Simulation summary

At the RPBE level, WCl₄ (C2/m, No. 12) shows a spin magnetic moment of W of 0.00 Bohr magnetons.